Relaxed structures from a DFT study of these cases:
- an O vacancy with added 2 H near the interface of amorphous Al2O3 on amorphous SiO2
- an O vacancy near the interface of amorphous Al2O3 on amorphous SiO2

They can include metastable forms and reference structures, such as a clean host or a free molecule. Learned potentials proposed many of the starting structures, and made any amorphous part.

A periodic cell (Al52H2O147Si35, charge +1, net moment 1 μB), relaxed in HSE06:
236
Lattice="11 0 0 0 11 0 0 0 24.3453" pbc="T T T"
Al 2.368 8.388 0.037
Al 5.358 0.994 0.114
Al 2.5 2.902 0.136
O 2.869 6.328 0.185
Si 7.119 7.401 0.26
O 4.169 8.701 0.34
O 1.047 1.946 0.386
Si 8.89 5.134 0.42
O 4.072 2.147 0.507
Al 5.994 4.806 0.585
O 2.348 10.272 0.608
Al 0.853 0.207 0.767
Al 10.513 2.791 0.86
O 9.463 1.505 1.217
O 7.641 4.341 1.156
O 6.056 6.529 1.185
Al 9.848 7.742 1.218
O 8.088 8.281 1.265
O 9.565 6.017 1.641
Al 3.814 10.011 1.588
O 5.131 0.179 1.727
O 1.849 7.964 1.688
O 2.635 3.691 1.77
Al 2.382 6.287 1.922
O 5.433 4.087 2.076
Al 4.168 2.928 2.175
O 10.916 3.542 2.407
O 0.609 10.834 2.521
Al 8.501 1.242 2.584
O 10.512 8.494 2.601
Al 7.413 9.07 2.835
O 7.483 10.815 2.794
Al 5.426 6.75 2.916
Al 1.25 9.159 2.866
Al 7.121 4.088 2.994
Al 10.315 5.133 3.004
O 1.203 5.523 2.988
O 5.818 8.426 2.988
O 7.078 2.248 3.106
Al 1.514 3.661 3.195
O 3.68 6.415 3.174
O 3.067 9.836 3.171
Al 5.917 0.837 3.255
O 4.403 1.965 3.629
O 8.744 4.374 3.696
Al 0.307 0.841 3.932
O 1.635 1.973 3.909
O 6.348 5.586 3.934
O 9.588 1.322 3.99
O 8.399 8.394 4.108
O 10.152 6.248 4.346
Al 10.19 7.974 4.333
O 2.754 4.039 4.442
O 0.96 8.539 4.524
Al 3.852 10.258 4.673
O 5.536 10.803 4.686
Al 2.989 5.737 4.751
Al 3.145 2.313 4.981
Al 9.1 5.169 5.347
Al 9.396 2.343 5.421
O 10.848 3.304 5.405
O 0.235 10.86 5.48
O 2.988 0.509 5.597
O 3.544 8.8 5.648
Al 6.182 5.926 5.747
O 4.364 5.707 5.807
Al 7.859 8.186 5.792
O 7.97 6.369 6.016
Al 1.858 8.312 5.975
O 8.353 3.615 6.066
O 1.96 6.575 6.137
O 6.081 7.712 6.173
O 9.812 8.32 6.238
O 7.958 9.997 6.155
Al 6.485 10.99 6.225
Al 9.682 10.376 6.467
Al 1.597 0.127 6.582
O 6.537 1.625 6.604
O 9.489 1.182 6.74
O 3.506 2.937 6.69
O 10.258 5.463 6.749
Al 4.718 8.513 6.914
Al 10.98 3.924 6.999
O 6.051 4.571 6.998
Al 7.052 3.143 7.111
Al 4.29 4.548 7.239
O 5.614 9.966 7.307
O 1.675 9.496 7.371
Al 9.793 6.902 7.634
O 1.262 1.42 7.712
O 1.536 4.224 7.68
Al 1.811 5.94 7.859
Al 2.499 2.796 8.24
Al 10.502 1.299 8.295
O 10.12 3.072 8.317
O 3.525 5.883 8.323
O 10.071 10.471 8.256
O 0.423 6.947 8.493
O 3.994 8.742 8.565
O 8.796 8.084 8.667
O 8.684 5.669 8.775
O 7.313 3.272 8.914
O 4.212 3.626 8.976
Al 2.416 9.377 9.027
Al 5.679 9.582 9.046
Al 8.943 3.993 9.245
Al 8.88 9.705 9.258
O 7.289 10.353 9.441
Al 7.742 6.945 9.501
O 5.022 0.127 9.719
O 6.239 7.9 9.696
Al 5.801 3.665 9.797
O 1.902 2.716 9.935
O 2.397 10.852 9.988
Al 3.695 5.332 10.1
O 1.74 5.447 10.134
O 10.816 1.014 10.192
Al 0.647 6.854 10.269
O 1.853 8.206 10.316
O 5.59 5.292 10.383
Al 6.593 0.691 10.518
Al 1.583 1.246 10.834
O 8.241 1.273 10.847
O 9.766 3.927 10.779
O 9.483 9.946 10.982
O 5.921 2.471 11.113
O 3.97 6.85 11.131
Al 3.989 10.836 11.114
Si 9.618 0.612 11.233
Al 1.5 3.965 11.243
O 7.751 6.611 11.234
Al 5.818 6.946 11.252
O 10.295 7.184 11.287
Si 2.911 7.981 11.613
O 3.282 4.161 11.677
O 3.691 9.312 11.847
H 9.109 9.413 11.762
O 5.757 10.989 11.955
O 3.047 0.98 12.079
O 0.921 2.394 12.203
Si 9.206 4.335 12.234
O 7.609 4.05 12.311
Si 9.025 6.939 12.258
O 0.829 5.021 12.514
Si 6.415 3.046 12.611
O 10.051 0.797 12.757
O 1.968 7.408 12.769
O 5.995 7.796 12.785
O 8.527 8.435 12.869
O 5.281 3.96 13.311
Si 3.67 4.059 13.269
Si 10.767 2.146 13.355
O 9.79 3.408 13.416
Si 6.047 0.317 13.514
O 6.804 1.762 13.519
Si 1.576 6.01 13.529
H 9.098 6.286 13.602
Si 3.203 1.129 13.715
Si 7.078 8.501 13.731
O 3.112 2.715 13.994
O 2.983 5.318 14.021
O 6.891 10.09 14.082
O 4.61 0.518 14.209
O 2.066 0.263 14.439
O 0.568 6.426 14.691
O 0.124 1.826 14.878
O 7.153 7.788 15.178
Si 1.021 0.693 15.607
O 0.198 10.434 16.129
Si 10.959 6.559 16.171
O 9.781 5.471 16.405
O 10.344 8.039 16.399
O 1.817 1.358 16.809
Si 6.894 7.882 16.783
O 1.16 6.309 17.195
O 5.407 7.359 17.155
Si 10.69 9.373 17.244
O 7.123 9.453 17.227
O 7.784 6.745 17.505
O 8.167 1.208 17.565
O 1.736 3.788 17.652
Si 8.826 5.541 17.726
O 8.187 4.036 17.916
O 3.247 8.397 17.904
O 9.453 9.993 18.05
Si 7.974 10.613 18.037
Si 1.879 2.267 18.124
Si 1.88 5.293 18.204
O 3.433 5.753 18.198
Si 4.247 7.165 18.242
O 0.747 9.001 18.386
Si 8.011 2.539 18.554
O 3.311 2.029 18.831
O 9.74 6.094 18.947
Si 2.226 9.025 18.98
O 0.759 1.772 19.203
O 6.527 2.297 19.19
O 2.593 10.547 19.267
O 7.27 10.775 19.494
O 1.123 5.315 19.642
O 9.058 2.451 19.807
O 4.744 7.266 19.8
Si 3.328 0.817 19.907
Si 6.331 0.958 20.104
O 4.829 0.413 20.182
Si 10.674 5.774 20.236
O 2.37 8.12 20.315
Si 0.809 1.424 20.805
O 9.75 4.715 21.018
Si 3.696 7.509 21.026
O 2.398 1.278 21.175
Si 9.571 3.152 21.189
O 0.014 0.113 21.28
O 10.971 6.863 21.354
O 6.63 1.318 21.618
O 0.05 2.611 21.583
O 3.396 6.189 21.899
O 4.336 8.606 22.025
O 9.916 8.999 22.11
O 8.521 2.88 22.382
Si 10.124 10.535 22.521
Si 10.995 7.885 22.592
O 8.711 0.284 22.695
Si 7.71 1.536 22.776
O 1.508 8.348 22.914
O 2.498 4.06 23.243
Si 3.433 5.359 23.286
Si 5.049 9.138 23.338
O 5.109 10.709 23.366
O 6.464 8.365 23.534
O 4.959 4.905 23.603
O 7.989 6.211 23.896
O 10.462 7.366 24.029
O 10.83 10.522 23.955
O 6.876 1.734 24.143
O 9.981 4.138 24.228

A periodic cell (Al52H2O147Si35), relaxed in HSE06:
236
Lattice="11 0 0 0 11 0 0 0 24.3453" pbc="T T T"
Al 5.352 0.999 0.132
Al 2.37 8.411 0.059
Al 2.492 2.899 0.154
O 2.867 6.335 0.222
Si 7.112 7.416 0.263
O 1.034 1.946 0.371
Si 8.876 5.15 0.419
O 4.172 8.711 0.366
O 4.073 2.158 0.512
Al 5.977 4.825 0.596
O 2.357 10.29 0.608
Al 0.852 0.212 0.769
Al 10.504 2.801 0.853
O 7.626 4.352 1.145
O 9.448 1.516 1.196
O 6.051 6.547 1.19
Al 9.837 7.757 1.242
O 8.079 8.305 1.26
O 9.539 6.031 1.643
Al 3.816 10.02 1.613
O 5.129 0.191 1.739
O 1.86 7.995 1.708
O 2.627 3.682 1.777
Al 2.379 6.317 1.952
O 5.422 4.105 2.084
Al 4.163 2.941 2.187
O 10.911 3.538 2.4
O 0.613 10.855 2.519
Al 8.501 1.261 2.578
O 10.516 8.523 2.607
Al 7.403 9.092 2.843
O 7.483 10.835 2.788
O 1.179 5.526 2.946
Al 5.426 6.773 2.931
Al 1.253 9.185 2.888
Al 7.12 4.108 3.001
Al 10.312 5.139 2.988
O 5.8 8.456 2.969
O 7.078 2.268 3.097
Al 1.506 3.681 3.203
O 3.68 6.434 3.199
O 3.065 9.869 3.188
Al 5.92 0.859 3.265
O 4.409 1.982 3.634
O 8.75 4.38 3.683
Al 0.315 0.868 3.932
O 1.647 1.993 3.901
O 6.36 5.606 3.929
O 9.597 1.352 3.973
O 8.389 8.393 4.09
O 10.155 6.267 4.311
Al 10.194 7.992 4.34
O 2.757 4.066 4.433
O 0.98 8.542 4.528
Al 3.861 10.284 4.691
O 5.544 10.834 4.693
Al 3.035 5.745 4.795
Al 3.148 2.333 4.986
Al 9.128 5.191 5.338
Al 9.412 2.383 5.403
O 10.87 3.336 5.387
O 0.244 10.888 5.462
O 2.986 0.528 5.599
O 3.57 8.812 5.639
O 4.415 5.694 5.824
Al 6.224 5.938 5.761
Al 7.891 8.216 5.8
O 8 6.39 5.996
Al 1.883 8.326 5.983
O 8.378 3.651 6.055
O 2.013 6.589 6.141
O 7.981 10.042 6.098
Al 6.512 0.028 6.232
O 6.107 7.727 6.166
O 9.833 8.339 6.186
Al 9.688 10.439 6.454
Al 1.592 0.144 6.59
O 6.573 1.665 6.609
O 9.507 1.247 6.73
O 3.533 2.955 6.669
O 10.312 5.493 6.701
Al 4.745 8.534 6.909
Al 10.987 3.941 7.002
O 6.111 4.59 7.017
Al 7.122 3.166 7.153
Al 4.353 4.529 7.263
O 5.646 9.984 7.293
O 1.697 9.512 7.364
Al 9.823 6.91 7.602
O 1.28 1.462 7.69
O 1.556 4.229 7.662
Al 1.851 5.935 7.865
Al 2.53 2.806 8.228
O 10.115 10.504 8.19
Al 10.521 1.337 8.316
O 10.131 3.13 8.348
O 3.559 5.841 8.338
O 0.465 6.963 8.458
O 8.788 8.104 8.537
O 4.01 8.752 8.538
O 8.715 5.686 8.695
O 4.271 3.565 8.948
O 7.366 3.289 8.954
Al 2.443 9.39 9.026
Al 5.752 9.579 9.03
Al 8.982 4.056 9.324
Al 9.006 9.681 9.296
Al 7.736 6.959 9.386
O 7.372 10.329 9.401
O 6.216 7.853 9.616
O 5.104 0.106 9.724
Al 5.829 3.603 9.829
O 1.971 2.753 9.925
O 2.456 10.874 9.965
Al 3.711 5.308 10.123
O 1.751 5.46 10.137
O 10.885 1.162 10.15
Al 0.664 6.881 10.238
O 1.891 8.207 10.313
O 5.573 5.228 10.395
Al 6.71 0.621 10.539
Al 1.631 1.273 10.805
O 9.838 9.957 10.798
O 8.339 1.191 10.913
O 9.75 4.16 10.878
H 8.156 8.68 10.961
O 5.982 2.403 11.131
O 7.755 6.475 11.12
O 3.998 6.839 11.116
Al 4.052 10.822 11.102
Si 9.756 0.496 11.181
Al 5.855 6.877 11.201
O 10.274 7.223 11.172
Al 1.514 3.977 11.253
Si 2.945 7.97 11.611
O 3.305 4.151 11.689
Si 8.826 7.614 11.72
O 3.718 9.304 11.842
O 5.827 10.909 11.95
O 3.112 0.964 12.074
O 0.997 2.411 12.191
O 7.615 4.007 12.373
Si 9.197 4.366 12.387
O 0.867 5.02 12.536
Si 6.461 2.961 12.64
O 10.234 0.697 12.708
O 6.045 7.724 12.739
O 2.025 7.391 12.787
H 9.353 5.673 13.002
Si 10.834 2.075 13.314
O 5.299 3.855 13.331
Si 3.695 4.004 13.28
O 8.59 8.006 13.266
O 9.802 3.274 13.404
Si 6.116 0.21 13.51
O 6.857 1.667 13.539
Si 1.623 5.993 13.545
Si 3.268 1.074 13.71
Si 7.066 8.333 13.814
O 3.143 2.656 14.014
O 3.023 5.272 14.039
O 6.934 9.958 14.077
O 4.672 0.443 14.198
O 2.145 0.193 14.449
O 0.639 6.396 14.74
O 0.208 1.786 14.849
O 6.936 7.688 15.279
Si 1.079 0.649 15.581
O 0.23 10.411 16.127
Si 10.971 6.536 16.184
O 9.772 5.469 16.426
O 10.361 8.018 16.412
O 1.861 1.309 16.804
Si 6.823 7.838 16.875
Si 10.684 9.368 17.232
O 1.127 6.274 17.266
O 5.373 7.276 17.294
O 7.062 9.419 17.289
O 8.129 1.194 17.573
O 7.781 6.741 17.571
O 1.683 3.739 17.672
Si 8.825 5.533 17.749
O 8.184 4.024 17.932
O 3.175 8.303 17.935
O 9.422 9.986 18.003
Si 7.943 10.595 18.045
Si 1.871 2.214 18.116
Si 1.833 5.232 18.253
O 3.39 5.673 18.291
Si 4.181 7.094 18.328
O 0.705 9.029 18.422
Si 7.999 2.527 18.561
O 3.299 2.015 18.852
O 9.733 6.07 18.984
Si 2.188 9.004 18.994
O 0.752 1.686 19.184
O 6.519 2.296 19.212
O 2.641 10.51 19.241
O 7.273 10.773 19.52
O 1.083 5.236 19.697
O 9.052 2.43 19.813
Si 3.329 0.789 19.91
O 4.674 7.249 19.877
Si 6.333 0.957 20.128
O 4.832 0.415 20.213
Si 10.645 5.734 20.28
O 2.306 8.134 20.358
Si 0.797 1.394 20.793
O 9.69 4.695 21.056
Si 3.622 7.524 21.085
O 2.38 1.217 21.175
Si 9.576 3.122 21.195
O 10.957 0.124 21.298
O 10.97 6.811 21.404
O 0.085 2.631 21.535
O 6.639 1.326 21.637
O 3.331 6.199 21.945
O 4.28 8.624 22.066
O 9.931 8.97 22.109
O 8.584 2.794 22.419
Si 10.102 10.504 22.541
Si 0.001 7.862 22.617
O 8.661 0.194 22.737
Si 7.715 1.49 22.809
O 1.511 8.336 22.936
O 2.481 4.062 23.267
Si 3.409 5.364 23.323
Si 5.036 9.149 23.358
O 5.108 10.719 23.376
O 6.449 8.368 23.527
O 4.943 4.918 23.611
O 7.981 6.23 23.891
O 10.829 10.507 23.963
O 10.463 7.372 24.059
O 6.877 1.721 24.165
O 9.972 4.158 24.23

A periodic cell (Al52O148Si35), relaxed in r2SCAN:
235
Lattice="11 0 0 0 11 0 0 0 24.3453" pbc="T T T"
Al 5.388 1.079 0.075
Al 2.438 2.859 0.125
O 0.888 2.031 0.22
O 3.925 8.957 0.218
Si 6.982 7.469 0.262
O 3.073 6.103 0.366
O 4.082 2.209 0.468
Si 8.732 5.213 0.464
O 2.137 10.608 0.616
Al 5.859 4.861 0.672
Al 0.433 0.395 0.836
Al 10.456 2.919 0.807
O 9.645 1.421 1.192
O 5.936 6.6 1.202
Al 9.766 7.824 1.154
O 8.011 8.346 1.214
O 7.524 4.428 1.263
Al 3.651 10.233 1.533
O 1.813 8.143 1.56
O 5.083 0.237 1.665
O 9.439 6.099 1.658
O 2.461 3.435 1.836
Al 2.438 6.507 1.903
Al 4.072 2.9 2.194
O 5.273 4.14 2.152
O 10.792 3.658 2.396
Al 8.478 1.247 2.482
O 10.466 8.52 2.55
O 0.477 10.91 2.572
O 7.474 10.828 2.693
Al 10.521 5.354 2.832
O 1.262 5.599 2.845
Al 7.385 9.102 2.832
Al 1.177 9.257 2.84
O 6.996 2.233 2.878
Al 5.391 6.865 2.955
O 5.768 8.534 2.962
Al 6.952 4.078 3.083
O 2.987 9.982 3.132
Al 5.895 0.845 3.177
O 3.655 6.567 3.232
Al 1.424 3.672 3.289
O 4.348 1.96 3.652
O 9.497 1.382 3.927
O 6.317 5.683 3.923
Al 0.207 0.899 4.001
O 1.528 2.033 4.073
O 8.377 4.024 4.132
O 8.354 8.395 4.08
O 10.046 6.252 4.203
Al 10.147 8.011 4.315
O 2.767 4.087 4.444
O 0.945 8.546 4.444
Al 3.843 10.345 4.63
O 5.54 10.867 4.622
Al 3.086 5.775 4.778
Al 3.121 2.358 5.055
Al 9.162 2.59 5.213
O 10.671 3.612 5.191
Al 9.214 5.191 5.362
O 0.224 10.84 5.439
O 3.568 8.838 5.534
O 2.987 0.549 5.63
Al 6.247 5.972 5.766
Al 7.926 8.244 5.836
O 4.415 5.789 5.882
O 1.931 6.586 5.933
Al 1.886 8.325 5.881
O 8.04 6.382 6.021
O 7.974 10.108 6.028
Al 6.539 0.135 6.127
O 9.819 8.34 6.141
O 6.147 7.781 6.154
O 6.834 1.823 6.28
Al 9.647 10.574 6.377
Al 1.573 0.078 6.569
O 9.591 1.395 6.591
O 8.704 3.81 6.554
O 10.481 5.628 6.711
O 3.493 2.997 6.825
Al 4.77 8.632 6.806
Al 10.604 3.851 6.977
O 6.097 4.572 6.961
Al 7.193 3.235 7.212
O 5.586 10.148 7.179
O 1.686 9.447 7.304
Al 4.308 4.633 7.356
O 1.264 4.103 7.516
Al 1.429 5.853 7.512
Al 9.751 6.945 7.639
O 1.188 1.348 7.68
Al 2.206 2.766 8.124
O 9.977 10.521 8.122
O 3.113 5.776 8.223
Al 10.445 1.285 8.332
O 8.582 8.101 8.42
O 4.051 8.774 8.424
O 10.157 3.039 8.536
O 0.399 7.041 8.47
O 8.864 5.703 8.802
Al 5.718 9.724 8.943
O 7.422 3.298 8.987
Al 2.467 9.301 8.963
O 4.503 4.06 9.156
Al 8.808 9.685 9.175
O 7.304 10.578 9.197
Al 9.039 4.05 9.43
Al 7.66 6.873 9.45
O 5.037 0.222 9.677
O 6.242 8.125 9.666
O 1.986 2.706 9.883
Al 6.062 3.943 9.939
O 2.428 10.773 9.926
Al 3.396 5.267 9.995
O 10.857 0.951 10.158
O 6.428 5.63 10.205
Al 0.679 6.891 10.218
O 2.034 8.081 10.236
O 1.585 5.371 10.27
Al 6.661 0.782 10.464
Al 1.601 1.189 10.752
O 9.416 9.867 10.783
O 8.312 1.29 10.895
O 9.802 4.194 10.985
O 4.142 6.661 10.982
O 5.985 2.573 11.117
O 8.02 7.196 11.138
Al 4.047 10.781 11.056
Si 9.626 0.403 11.171
Al 5.993 7.158 11.208
Al 1.434 3.918 11.358
O 10.578 7.396 11.4
Si 3.093 7.828 11.512
O 3.262 4.121 11.698
O 3.907 9.165 11.668
O 5.836 10.992 11.895
O 3.051 0.873 12.032
O 0.915 2.319 12.147
Si 9.212 7.258 12.225
O 7.613 4.071 12.392
Si 9.204 4.375 12.483
O 10.131 0.618 12.698
Si 6.46 3.013 12.657
O 0.909 4.893 12.745
O 2.213 7.278 12.729
O 6.109 7.77 12.844
O 9.294 5.861 13.068
Si 10.76 1.993 13.296
Si 3.679 3.983 13.282
O 8.708 8.338 13.33
O 5.285 3.874 13.354
Si 6.106 0.259 13.472
O 6.854 1.712 13.534
O 9.763 3.228 13.454
Si 1.712 5.97 13.597
Si 3.223 1.034 13.664
Si 7.163 8.444 13.862
O 3.094 2.616 13.964
O 4.645 0.449 14.14
O 3.097 5.243 14.117
O 6.908 10.05 14.126
O 2.116 0.116 14.393
O 0.187 1.71 14.822
O 0.787 6.53 14.784
O 7.045 7.755 15.322
Si 1.066 0.571 15.542
O 0.181 10.369 16.116
Si 0.066 6.496 16.212
O 9.861 5.417 16.391
O 10.427 7.948 16.533
O 1.914 1.207 16.744
Si 6.891 7.775 16.917
O 1.189 6.129 17.304
O 5.457 7.133 17.318
Si 10.719 9.343 17.277
O 7.08 9.342 17.426
O 8.19 1.109 17.59
O 7.879 6.676 17.579
Si 8.916 5.455 17.716
O 1.614 3.568 17.757
O 8.28 3.942 17.88
O 3.163 8.034 17.855
Si 1.864 2.025 18.114
O 9.462 9.909 18.1
Si 7.984 10.531 18.126
Si 1.884 5.071 18.284
O 3.467 5.45 18.283
Si 4.23 6.897 18.307
O 0.814 9.113 18.427
Si 8.073 2.467 18.54
O 3.28 1.887 18.891
Si 2.305 8.878 18.918
O 9.815 5.921 18.991
O 0.764 1.318 19.113
O 3.026 10.294 19.092
O 6.576 2.289 19.173
O 7.337 10.786 19.61
O 9.111 2.359 19.814
O 1.178 5.136 19.753
Si 3.414 0.619 19.893
O 4.675 7.124 19.869
Si 6.407 1.008 20.168
Si 10.716 5.602 20.295
O 2.316 8.048 20.314
O 4.916 0.481 20.354
Si 0.812 1.163 20.746
O 2.36 0.829 21.132
O 9.774 4.573 21.119
Si 3.642 7.493 21.072
Si 9.747 2.986 21.179
O 0.307 2.57 21.34
O 10.812 0.087 21.408
O 0.01 6.722 21.391
O 6.77 1.516 21.635
O 4.27 8.723 21.928
O 3.372 6.247 22.045
O 9.841 8.84 22.092
O 8.967 2.485 22.506
Si 10.971 7.779 22.578
Si 9.973 10.355 22.592
Si 7.804 1.414 22.843
O 1.446 8.394 22.849
O 8.492 10.954 22.825
O 2.517 4.023 23.233
Si 4.929 9.267 23.269
O 5.123 10.835 23.271
Si 3.486 5.3 23.353
O 5.039 4.824 23.543
O 6.286 8.417 23.555
O 7.869 6.281 23.908
O 10.477 7.292 24.043
O 10.701 10.311 24.044
O 6.982 1.72 24.203
O 9.801 4.224 24.228
Al 2.098 8.917 24.313
